Relaxed structures from a DFT study of As on Al's site at the Al core of the perfect 60° dislocation in AlAs (F-43m)

They can include metastable forms and reference structures, such as a clean host or a free molecule. Learned potentials proposed many of the starting structures, and made any amorphous part.

The defect in the dipole's cell (Al287As289), relaxed in r2SCAN:
576
Lattice="18.933 -19.7561 -0.9002 22.6942 19.7561 0.4501 0 0 16.0645" pbc="T T T"
Al 27.033 0.447 -0.26
As 24.788 -0.406 -0.239
As 23.027 -3.695 -0.009
Al 18.33 -2.875 -0.023
Al 25.336 -2.852 -0.001
As 20.884 -6.988 0.148
Al 23.193 -6.164 0.123
As 16.089 -3.749 0.07
As 20.67 -16.874 0.203
Al 16.125 -16.054 0.247
Al 23.043 -16.038 0.203
As 23.205 -13.568 0.228
Al 25.566 -12.773 0.242
As 25.621 -10.278 0.216
Al 20.939 -9.453 0.211
As 27.975 -6.917 0.183
Al 16.265 -6.192 0.217
Al 30.315 -5.995 0.244
As 30.373 -3.425 0.158
As 16.282 -13.6 0.316
Al 18.589 -12.75 0.256
As 18.631 -10.291 0.259
Al 27.964 -9.44 0.252
Al 14.067 -9.491 0.384
As 14.007 -7.065 0.394
Al 11.625 -3.019 0.423
Al 32.935 -2.79 0.425
As 11.118 -0.639 0.353
As 11.777 -10.302 0.51
Al 9.461 -6.385 0.622
As 40.482 -0.437 0.597
Al 36.067 0.413 0.611
As 7.141 -7.072 0.73
As 33.73 -0.427 0.657
As 36.507 2.85 0.747
As 9.45 -4.001 0.752
Al 5.168 -2.842 0.887
Al 32.157 3.996 0.9
Al 34.49 7.046 0.894
Al 1.225 0.446 1.047
As 32.162 6.38 1.005
As 5.751 -0.429 1.08
Al 8.191 0.338 1.08
As 8.859 2.756 1.132
As 29.854 3.244 1.134
Al 29.844 10.271 1.109
As 11.331 6.011 1.234
As 13.672 9.455 1.247
As 27.528 9.537 1.233
Al 30.371 0.854 1.336
Al 11.36 3.462 1.252
As 25.291 6.209 1.345
Al 13.661 6.933 1.305
Al 27.524 7.127 1.295
As 20.677 9.45 1.341
Al 16.019 10.275 1.313
Al 22.981 10.298 1.318
As 16.089 12.761 1.307
As 23.045 12.754 1.336
Al 18.448 13.567 1.35
Al 25.35 13.615 1.294
As 16.25 2.842 1.437
Al 25.435 3.774 1.45
As 18.407 6.152 1.381
Al 20.712 6.988 1.38
As 18.658 16.033 1.4
As 25.537 16.067 1.37
Al 21.035 16.886 1.411
As 14.416 -0.527 1.53
As 23.208 2.863 1.491
Al 18.558 3.686 1.473
Al 16.659 0.39 1.64
As 21.357 -0.435 1.739
As 28.306 -0.34 1.741
Al 23.617 0.426 1.749
As 19.52 -3.712 2.007
As 26.627 -3.641 2.046
Al 21.8 -2.875 1.973
As 24.405 -6.971 2.145
Al 19.705 -6.168 2.149
Al 14.917 -2.916 2.059
Al 28.971 -2.748 2.087
As 17.217 -16.903 2.241
Al 19.551 -16.035 2.214
Al 22.053 -12.74 2.235
As 22.107 -10.27 2.221
Al 24.438 -9.451 2.214
As 17.423 -7.013 2.225
Al 26.733 -6.127 2.169
As 19.724 -13.574 2.257
Al 15.187 -12.747 2.34
As 29.123 -10.324 2.277
Al 17.489 -9.463 2.273
As 31.482 -6.89 2.28
As 15.202 -10.308 2.376
Al 12.864 -6.268 2.42
Al 33.866 -6.145 2.412
As 12.739 -3.851 2.415
Al 10.632 -9.536 2.544
As 34.039 -3.666 2.457
Al 36.476 -2.873 2.513
As 10.603 -7.135 2.607
As 37.056 -0.452 2.637
Al 39.422 0.419 2.623
Al 32.623 0.696 2.553
Al 6.054 -6.218 2.764
Al 8.449 -3.108 2.799
Al 35.49 3.776 2.772
As 6.135 -3.784 2.871
As 33.185 3.062 2.863
As 35.585 6.203 2.878
As 2.306 -0.411 3.048
As 9.016 -0.735 3.105
Al 4.685 0.44 3.084
As 5.25 2.871 3.108
Al 7.682 3.627 3.136
Al 31.024 7.117 3.051
As 30.994 9.52 3.102
Al 28.717 3.934 3.204
As 7.788 6.121 3.156
As 28.728 6.34 3.235
Al 10.161 6.903 3.223
Al 12.508 10.333 3.237
As 12.665 2.731 3.292
As 14.882 6.129 3.335
As 17.192 9.443 3.33
As 24.117 9.474 3.323
Al 19.52 10.271 3.35
Al 26.397 10.342 3.258
As 26.437 12.773 3.293
Al 13.132 0.265 3.439
As 26.576 2.912 3.438
Al 14.991 3.642 3.407
As 21.875 6.165 3.398
Al 17.212 6.966 3.377
Al 24.149 7.026 3.363
As 19.594 12.737 3.355
Al 21.922 13.583 3.353
As 22.135 16.04 3.409
Al 24.473 16.916 3.394
As 19.766 2.86 3.506
Al 22.042 3.709 3.491
As 17.886 -0.44 3.694
Al 20.155 0.413 3.71
Al 27.107 0.513 3.727
As 24.868 -0.418 3.772
As 23.031 -3.698 4.007
Al 18.332 -2.873 3.994
Al 25.342 -2.858 4.017
Al 23.196 -6.164 4.139
As 16.091 -3.747 4.086
As 20.676 -16.873 4.21
Al 23.047 -16.037 4.215
As 23.206 -13.566 4.242
As 25.62 -10.277 4.231
Al 20.941 -9.452 4.227
As 20.887 -6.988 4.164
As 27.972 -6.916 4.198
Al 16.268 -6.191 4.234
As 30.351 -3.421 4.166
Al 16.13 -16.056 4.257
As 16.287 -13.6 4.333
Al 25.565 -12.771 4.256
Al 18.592 -12.749 4.272
As 18.635 -10.29 4.276
Al 27.963 -9.439 4.267
Al 30.308 -5.987 4.258
Al 14.07 -9.491 4.401
As 14.01 -7.064 4.41
Al 11.625 -3.013 4.442
Al 32.886 -2.747 4.437
As 11.117 -0.634 4.371
As 11.782 -10.31 4.528
Al 9.462 -6.378 4.641
As 40.507 -0.444 4.612
As 33.491 -0.324 4.606
Al 35.925 0.435 4.613
As 7.141 -7.058 4.752
As 9.451 -3.995 4.771
As 36.51 2.851 4.754
Al 5.167 -2.844 4.905
Al 32.188 3.933 4.933
Al 34.489 7.035 4.912
As 32.172 6.335 5.02
As 5.746 -0.43 5.099
Al 8.188 0.337 5.098
Al 1.238 0.447 5.062
As 8.856 2.756 5.15
As 29.932 3.107 5.097
Al 29.842 10.288 5.135
As 27.534 9.526 5.244
Al 11.359 3.461 5.269
As 11.33 6.01 5.251
Al 13.66 6.933 5.322
Al 27.565 7.11 5.253
As 13.671 9.454 5.264
Al 16.019 10.27 5.33
Al 22.982 10.3 5.339
As 16.093 12.754 5.322
Al 25.35 13.616 5.321
As 18.405 6.154 5.401
As 25.319 6.196 5.353
Al 20.711 6.988 5.403
As 20.677 9.451 5.361
As 23.044 12.757 5.357
Al 18.45 13.564 5.366
As 18.663 16.026 5.415
As 25.536 16.068 5.393
Al 21.038 16.882 5.426
As 14.415 -0.527 5.546
As 16.25 2.843 5.454
As 23.209 2.858 5.512
Al 18.559 3.687 5.492
Al 25.444 3.749 5.45
As 21.381 -0.434 5.748
Al 16.658 0.39 5.656
Al 23.652 0.423 5.747
As 28.278 -0.35 5.804
As 19.523 -3.71 6.023
Al 21.804 -2.875 5.988
As 26.631 -3.645 6.065
Al 14.917 -2.915 6.075
Al 28.978 -2.752 6.122
Al 30.249 0.951 6.142
As 17.24 -16.905 6.241
Al 19.564 -16.034 6.222
As 22.109 -10.27 6.237
Al 24.439 -9.451 6.23
As 17.426 -7.011 6.241
As 24.406 -6.971 6.162
Al 19.708 -6.166 6.165
Al 26.733 -6.127 6.186
As 19.728 -13.572 6.273
Al 22.056 -12.739 6.251
As 29.122 -10.321 6.293
Al 17.494 -9.461 6.29
As 31.48 -6.884 6.293
Al 15.196 -12.743 6.357
As 15.208 -10.305 6.393
Al 12.864 -6.269 6.435
Al 33.864 -6.138 6.414
As 12.74 -3.851 6.431
As 34.038 -3.66 6.439
Al 36.471 -2.869 6.519
Al 10.633 -9.538 6.558
As 10.605 -7.136 6.623
As 37.039 -0.446 6.59
Al 39.411 0.422 6.608
Al 32.676 0.682 6.734
Al 6.052 -6.218 6.786
Al 8.448 -3.109 6.818
Al 35.537 3.779 6.795
As 6.134 -3.785 6.891
As 33.252 3.052 6.896
As 35.597 6.206 6.897
As 9.016 -0.736 7.122
As 2.298 -0.407 7.074
Al 4.68 0.442 7.105
As 5.243 2.873 7.126
Al 28.787 3.926 7.114
Al 31.034 7.102 7.056
As 30.999 9.51 7.114
Al 7.678 3.628 7.154
As 7.787 6.122 7.172
As 28.736 6.33 7.222
Al 10.16 6.905 7.24
As 12.665 2.73 7.309
As 17.19 9.446 7.349
As 24.123 9.466 7.337
Al 12.506 10.338 7.252
Al 26.41 10.316 7.276
As 26.441 12.753 7.312
As 26.623 2.915 7.437
Al 14.991 3.642 7.424
As 14.881 6.129 7.352
As 21.888 6.16 7.411
Al 17.21 6.968 7.396
Al 24.168 7.016 7.364
Al 19.519 10.274 7.368
As 19.59 12.74 7.377
Al 21.919 13.586 7.373
As 22.129 16.044 7.432
Al 24.469 16.92 7.414
Al 13.131 0.264 7.455
As 19.769 2.858 7.523
Al 22.048 3.703 7.508
As 17.89 -0.441 7.705
Al 20.162 0.411 7.715
As 24.851 -0.421 7.805
Al 27.087 0.502 7.794
As 23.032 -3.7 8.024
Al 18.332 -2.874 8.009
Al 25.342 -2.858 8.035
As 16.091 -3.748 8.102
As 20.661 -16.87 8.235
Al 23.038 -16.037 8.235
As 25.621 -10.277 8.248
Al 20.943 -9.451 8.244
As 20.887 -6.988 8.181
As 27.974 -6.914 8.215
Al 16.267 -6.191 8.25
Al 23.196 -6.164 8.156
As 30.365 -3.416 8.193
Al 16.179 -16.053 8.266
As 23.204 -13.567 8.26
Al 25.564 -12.772 8.273
Al 18.598 -12.746 8.29
As 18.637 -10.287 8.294
Al 27.963 -9.437 8.284
Al 30.31 -5.982 8.276
As 16.296 -13.597 8.351
Al 14.07 -9.492 8.416
As 14.01 -7.065 8.426
Al 32.917 -2.784 8.448
As 11.118 -0.637 8.388
As 11.783 -10.311 8.542
Al 11.624 -3.018 8.458
As 33.688 -0.427 8.629
As 40.459 -0.428 8.631
Al 36.031 0.414 8.629
Al 9.461 -6.385 8.658
As 7.141 -7.073 8.769
As 9.45 -4.001 8.788
As 36.591 2.836 8.752
Al 5.167 -2.843 8.921
Al 32.202 3.926 8.928
Al 34.49 7.034 8.925
As 29.938 3.116 9.048
As 32.176 6.33 9.035
As 5.75 -0.429 9.114
Al 8.19 0.337 9.114
Al 1.21 0.452 9.08
Al 29.845 10.27 9.147
As 8.856 2.756 9.165
Al 11.359 3.462 9.284
As 11.329 6.011 9.266
Al 13.66 6.936 9.337
Al 27.588 7.058 9.267
As 13.67 9.458 9.279
As 27.545 9.485 9.264
Al 16.015 10.282 9.346
Al 22.983 10.295 9.349
As 16.082 12.772 9.339
Al 25.352 13.611 9.331
Al 25.474 3.745 9.447
As 18.408 6.151 9.414
As 25.326 6.189 9.365
Al 20.715 6.985 9.411
As 20.679 9.448 9.374
As 23.045 12.752 9.37
Al 18.442 13.575 9.383
As 18.647 16.043 9.434
As 25.538 16.064 9.406
Al 21.025 16.891 9.444
As 16.252 2.841 9.471
As 23.23 2.859 9.526
Al 18.562 3.684 9.508
As 14.415 -0.53 9.561
Al 16.659 0.387 9.668
As 21.363 -0.438 9.763
Al 23.628 0.419 9.764
As 28.337 -0.314 9.85
As 19.52 -3.714 10.039
Al 21.8 -2.877 10.002
As 26.637 -3.636 10.08
Al 14.915 -2.92 10.091
Al 28.98 -2.72 10.137
Al 24.439 -9.45 10.247
As 24.408 -6.97 10.178
Al 19.705 -6.169 10.182
Al 26.735 -6.121 10.201
As 17.22 -16.9 10.288
Al 19.553 -16.034 10.255
As 19.726 -13.573 10.293
Al 22.055 -12.74 10.269
As 22.109 -10.27 10.255
As 29.122 -10.322 10.309
Al 17.492 -9.462 10.307
As 17.423 -7.013 10.258
As 31.479 -6.886 10.311
Al 30.284 1.058 10.328
Al 15.195 -12.74 10.374
As 15.205 -10.305 10.41
Al 33.86 -6.134 10.446
As 12.738 -3.858 10.447
Al 12.861 -6.276 10.451
As 34.023 -3.651 10.491
Al 36.46 -2.865 10.548
Al 10.628 -9.551 10.572
As 10.602 -7.148 10.64
Al 32.72 0.638 10.61
As 37.011 -0.439 10.675
Al 39.394 0.426 10.659
Al 6.051 -6.22 10.797
Al 8.447 -3.11 10.832
As 33.374 3.003 10.81
Al 35.613 3.786 10.77
As 6.133 -3.787 10.905
As 35.598 6.207 10.911
As 9.016 -0.737 11.138
As 2.3 -0.408 11.077
Al 4.68 0.442 11.115
As 5.244 2.873 11.141
Al 28.822 3.854 11.111
Al 31.028 7.08 11.067
As 30.996 9.489 11.132
Al 7.678 3.628 11.169
As 7.787 6.122 11.188
As 12.664 2.728 11.324
As 28.746 6.268 11.269
Al 10.16 6.904 11.256
As 24.122 9.464 11.35
Al 12.506 10.337 11.268
Al 26.41 10.311 11.277
As 26.441 12.749 11.323
Al 14.989 3.641 11.438
As 14.882 6.129 11.366
As 21.886 6.159 11.424
Al 17.211 6.968 11.407
Al 24.165 7.015 11.366
As 17.19 9.446 11.36
Al 19.518 10.273 11.378
As 19.59 12.74 11.385
Al 21.919 13.585 11.383
As 22.131 16.043 11.439
Al 24.47 16.919 11.424
Al 13.132 0.262 11.47
As 19.778 2.858 11.54
As 26.634 2.914 11.463
Al 22.06 3.703 11.518
As 17.88 -0.446 11.722
Al 20.149 0.409 11.73
As 24.822 -0.427 11.815
Al 27.056 0.487 11.769
As 23.026 -3.705 12.039
Al 18.327 -2.88 12.025
Al 25.335 -2.861 12.044
As 16.086 -3.758 12.118
As 20.883 -6.992 12.197
As 27.97 -6.918 12.232
Al 23.192 -6.169 12.171
As 30.348 -3.426 12.211
As 20.671 -16.872 12.252
Al 16.134 -16.057 12.313
Al 23.043 -16.037 12.252
As 23.205 -13.567 12.277
Al 18.592 -12.75 12.308
Al 25.565 -12.772 12.29
As 18.633 -10.292 12.31
As 25.62 -10.278 12.264
Al 20.94 -9.455 12.26
Al 27.962 -9.439 12.3
Al 16.256 -6.204 12.266
Al 30.306 -5.99 12.292
As 16.287 -13.601 12.37
Al 14.045 -9.52 12.432
As 13.997 -7.088 12.442
As 11.118 -0.639 12.403
Al 11.624 -3.019 12.473
Al 32.877 -2.757 12.49
As 30.205 2.42 12.512
As 11.753 -10.363 12.556
As 40.499 -0.441 12.638
Al 9.46 -6.385 12.671
As 33.486 -0.337 12.722
Al 35.927 0.446 12.686
As 7.139 -7.069 12.782
As 9.45 -4.002 12.802
As 36.513 2.858 12.815
Al 32.205 3.757 12.792
Al 5.166 -2.843 12.936
Al 34.432 6.97 12.938
As 32.111 6.186 13.032
As 5.745 -0.429 13.128
Al 8.187 0.337 13.129
Al 1.233 0.448 13.091
As 8.855 2.756 13.18
Al 29.842 10.276 13.152
Al 11.358 3.461 13.3
As 11.33 6.01 13.282
Al 27.559 7.076 13.254
As 13.671 9.455 13.294
As 27.541 9.498 13.276
Al 25.35 13.612 13.341
Al 25.477 3.761 13.445
As 18.407 6.152 13.428
As 25.31 6.197 13.381
Al 13.66 6.933 13.353
Al 20.713 6.987 13.424
As 20.677 9.45 13.388
Al 16.018 10.273 13.36
Al 22.981 10.297 13.361
As 16.09 12.758 13.353
As 23.043 12.754 13.383
Al 18.448 13.566 13.397
As 18.66 16.03 13.444
As 25.535 16.065 13.418
As 16.25 2.84 13.484
Al 18.559 3.685 13.519
Al 21.036 16.884 13.457
As 14.414 -0.532 13.578
As 23.238 2.864 13.55
Al 16.657 0.387 13.686
As 21.348 -0.438 13.778
As 28.224 -0.393 13.845
Al 23.607 0.422 13.767
Al 21.797 -2.877 14.016
As 19.517 -3.715 14.055
As 26.616 -3.658 14.098
Al 14.913 -2.923 14.106
As 24.399 -6.978 14.195
Al 19.702 -6.171 14.196
Al 26.726 -6.138 14.219
Al 28.963 -2.777 14.164
As 17.227 -16.905 14.301
Al 19.557 -16.035 14.268
As 19.725 -13.575 14.308
Al 22.054 -12.742 14.285
As 22.106 -10.273 14.271
As 29.123 -10.323 14.325
Al 17.484 -9.468 14.321
Al 24.436 -9.456 14.263
As 17.419 -7.018 14.273
As 31.482 -6.89 14.324
Al 15.177 -12.753 14.386
As 15.195 -10.315 14.425
Al 30.118 0.958 14.388
Al 12.856 -6.282 14.465
Al 33.867 -6.145 14.453
As 12.736 -3.862 14.461
As 34.046 -3.667 14.481
Al 10.617 -9.562 14.582
Al 36.48 -2.871 14.555
As 37.063 -0.45 14.636
Al 39.426 0.419 14.647
As 10.595 -7.157 14.652
Al 6.052 -6.219 14.812
Al 8.448 -3.109 14.847
Al 35.472 3.769 14.832
As 6.134 -3.785 14.92
Al 32.707 0.682 14.857
As 33.143 3.071 14.92
As 35.57 6.194 14.929
As 2.301 -0.409 15.099
Al 4.682 0.442 15.134
As 28.806 3.939 15.127
Al 31.021 7.056 15.062
As 30.978 9.472 15.132
As 9.016 -0.737 15.152
As 5.246 2.872 15.158
Al 7.68 3.628 15.185
As 7.788 6.122 15.204
As 12.665 2.729 15.34
As 28.668 6.382 15.325
Al 10.161 6.904 15.272
Al 12.507 10.333 15.284
Al 26.402 10.323 15.292
As 26.439 12.758 15.335
As 14.882 6.128 15.382
As 21.881 6.164 15.44
Al 17.212 6.967 15.424
Al 24.156 7.024 15.39
As 17.191 9.444 15.378
As 24.118 9.47 15.365
Al 19.519 10.272 15.396
As 19.592 12.738 15.404
Al 21.92 13.583 15.4
Al 24.47 16.919 15.44
Al 13.132 0.263 15.487
As 26.611 2.932 15.51
Al 14.991 3.641 15.454
Al 22.044 3.709 15.532
As 22.132 16.042 15.458
As 19.768 2.86 15.551
As 17.884 -0.441 15.741
Al 20.152 0.413 15.753
